| compound | symmetry | case | theory | remark | result |
|---|---|---|---|---|---|
| ferroelectric orthorhombic HfO2 | - | magnesium atom occupying a hafnium lattice site, net spin 1 μB at charge +1 and 0 μB at charge 0, in a metastable form at charge 0 | HISS | the same atoms are lower as another defect; such barriers missed their lab check, and real ones can be far lower | classical barrier to hole trapping by the defect in charge state 0, from configuration-coordinate curves 0.00 eV; Marcus hole-capture barrier, q = 0 0.00 eV |
| bixbyite In2O3 | Ia-3 | Mg on In's site next to a vacancy of In, on the In site with 6 O neighbours at a mean 2.18 Å and the In site with 6 O neighbours at a mean 2.19 Å, net spin 3 μB at charge +1 and 2 μB at charge 0 | HISS | the same atoms are lower as another defect; the host also self-traps holes; from an extrapolated curve; such barriers missed their lab check, and real ones can be far lower | classical barrier to hole trapping by the defect in charge state 0, from configuration-coordinate curves 0.00 eV |
| Si | - | complex of a carbon substitutional and a sodium interstitial defect, net spin 0 μB at charge +1 and 1 μB at charge 0 | DD-r2SCAN | a lower electronic state was found; one charge is never the lowest (negative U); the pair isn't bound at some charges; one vibration describes it poorly; such barriers missed their lab check, and real ones can be far lower | classical barrier to hole trapping by the defect in charge state 0, from configuration-coordinate curves 0.01 eV |
| β-Ga2O3 | C2/m | Ca on Ga's site, on the Ga site with 6 O neighbours at a mean 2.00 Å, net spin 1 μB at charge 0 and 0 μB at charge -1 | DD-r2SCAN | the carrier changes its orbital on the way; such barriers missed their lab check, and real ones can be far lower | classical activation energy for electron capture at charge 0, from the CC diagram 1.06 eV; Marcus activation energy for electron capture by the defect in charge state 0 1.32 eV |
| 4H-SiC | - | complex of antisite carbon on the silicon sublattice and a fluorine atom occupying a carbon lattice site, on the hexagonal site of Si and the quasi-cubic site of C, net spin 0 μB at charge +3 and 1 μB at charge +2, in a metastable form at charge +3 | HISS | such barriers missed their lab check, and real ones can be far lower | classical barrier to hole trapping by the defect in charge state +2, from configuration-coordinate curves 0.23 eV; Marcus hole-capture barrier, q = +2 0.25 eV |
| ordered Hf0.5Zr0.5O2 | Pc | rhodium atom occupying a hafnium lattice site, net spin 0 μB at charge -3 and 1 μB at charge -4, in a metastable form at charge -3 | HISS | it has rearranged away from the named sites; a lower electronic state was found; one charge is never the lowest (negative U); such barriers missed their lab check, and real ones can be far lower | classical activation energy for electron capture at charge -3, from the CC diagram 0.07 eV; Marcus activation energy for electron capture by the defect in charge state -3 0.06 eV |
| monoclinic ZrO2 | P21/c | nickel atom occupying a zirconium lattice site, net spin 1 μB at charge -1 and 2 μB at charge -2 | DD-r2SCAN | the host also self-traps holes; from an extrapolated curve; such barriers missed their lab check, and real ones can be far lower | classical barrier to hole trapping by the defect in charge state -2, from configuration-coordinate curves 0.11 eV |
| InGaZnO4 | P2/m | Al on Ga's site next to interstitial F, with its cations ordered, net spin 3 μB at charge +2 and 2 μB at charge +1 | HSE06 | the same atoms are lower as another defect; the carrier changes its orbital on the way; from an extrapolated curve; such barriers missed their lab check, and real ones can be far lower | classical activation energy for electron capture at charge +2, from the CC diagram 0.52 eV; Marcus activation energy for electron capture by the defect in charge state +2 0.88 eV; Marcus hole-capture barrier, q = +1 0.23 eV |